When the (101̄0) hexagonal YH₃O₃ surface (space group P6₃/m) (10.8 Å thick layer) is calculated with WC (remark: doubtful: it includes the strain energy of another functional's geometry), the surface energy per unit area is 0.32 J m⁻².
When an Al_Si center (next to 1 C) in Ge₃SiC (space group Cm) (16.7% Al-doped) is calculated with r²SCAN+D3(BJ)-ATM, the density of electronic states g(E) within roughly 0.4 eV on either side of the Fermi level is 0.074 states/eV per atom.
When the (110) thortveitite-type Mn₂As₂O₇ surface (10.4 Å thick layer) is calculated with HLE17 (remark: not the ground state), the total magnetic moment per atom is 0.91 μ_B/atom.
When a Sn_Al center (site 1 of 2) in ordered Ga₀.₂₅Al₀.₇₅P (space group Pmm2) (1-in-12 replacement) is calculated with PBEsol (remark: doubtful), the ΔE_sub is 1.96 eV.